N2O on W(110) bearing a (2×1) half layer of O at threefold sites (adsorbed as the whole molecule, 0.88 per square nanometre) was studied in r²SCAN+rVV10 (remark: at best metastable, as a reacted form is lower in r2SCAN+rVV10), where its Q_Bader(adsorbate), net equals -1.04 e and its adsorption-induced work function change equals 0.39 eV.
SiH3N(CH3)2 adsorbed on Ni/Si-terminated NiSi(111) precovered with 1.9 acac per nm² (1.54 nm² cell, acac: acetylacetonate) was studied in rev-vdW-DF2 (remark: an adsorbed state may be short-lived), where its adsorbate net charge from Bader charge analysis equals 0.01 e, its work function change upon adsorption, ΔΦ equals -0.04 eV and its largest harmonic frequency of the adsorbed species equals 3012 cm⁻¹.
H2O(ads) on Rh(111) (1.9 CH3C5H4/nm² preadsorbed) (lateral cell area: 1.57 nm²) was studied in rev-vdW-DF2, where its adsorbate net charge from Bader charge analysis equals -0.07 e, its work function change upon adsorption, ΔΦ equals 0.18 eV and its largest harmonic frequency of the adsorbed species equals 3695 cm⁻¹.
Within rev-vdW-DF2, Ru(cyclo[CH2CHCHCHCHCH])(CO)3 adsorbed on Al/Ru-terminated RuAl(110) (remark: a ligand is bound by another atom than usual) is found to have an adsorbate net charge from Bader charge analysis of -2.67 e, a ΔWF on adsorption, 1.77 nm² per adsorbate of -0.16 eV and a largest harmonic frequency of the adsorbed species of 3083 cm⁻¹.
Within r²SCAN+rVV10, pyridine adsorbed on graphite(0001) (adsorbed as the whole molecule, 0.77 per square nanometre) is found to have a Q_Bader(adsorbate), net of 0.00 e and an adsorption-induced work function change of -0.01 eV.
Within rev-vdW-DF2, atomic H adsorbed on δ-Ni2Si(100) (indexed with b < a < c, Ni termination) pre-dosed to 5.7 CO per nm² (lateral cell area: 1.05 nm²) is found to have an adsorbate net charge from Bader charge analysis of -0.45 e, a work function change upon adsorption, ΔΦ of -0.01 eV and a largest harmonic frequency of the adsorbed species of 1443 cm⁻¹.
atomic Al adsorbed on Al-terminated NiAl(100) was studied in rev-vdW-DF2, where its adsorbate net charge from Bader charge analysis equals -0.06 e, its ΔWF on adsorption, 1.0 nm² per adsorbate equals 0.05 eV and its largest harmonic frequency of the adsorbed species equals 237 cm⁻¹.
CO2 adsorbed on a free monolayer of WS2 (coverage 0.72 per nm², intact) was studied in r²SCAN+rVV10, where its Q_Bader(adsorbate), net equals -0.02 e and its adsorption-induced change in vacuum level, ΔE_vac equals -0.01 eV.
Within r²SCAN+rVV10, CO on the GaAs(100)-(2×2):As-S dimer surface (adsorbed as the whole molecule, 0.78 per square nanometre) (remark: a bond of the surface opens) is found to have a Q_Bader(adsorbate), net of -0.29 e and an adsorption-induced change in vacuum level, ΔE_vac of -0.03 eV.
CH3CH2CH2C* on Co/Si-terminated CoSi2(110) was studied in rev-vdW-DF2, where its adsorbate net charge from Bader charge analysis equals -1.52 e, its ΔWF on adsorption, 1.21 nm² per adsorbate equals -0.40 eV and its largest harmonic frequency of the adsorbed species equals 3014 cm⁻¹.
Within r²SCAN+rVV10, Ru(η5-C5H5)2 adsorbed on clean Ti(0001) (adsorbed as the whole molecule, 0.84 per square nanometre) (remark: partly dissociated, with a bond stretched by over 18%; may include a change of the slab's magnetic state; the slab's magnetism is unchecked; the slab's magnetism is probably much exaggerated; some Bader basins are ill defined) is found to have a Q_Bader(adsorbate), net of -5.32 e.
Within r²SCAN+rVV10, NH2 on the fully Si–F terminated Si(111) surface (adsorbed as the whole molecule, 0.87 per square nanometre) (remark: an idealized termination; some Bader basins are ill defined) is found to have a Q_Bader(adsorbate), net of -0.76 e.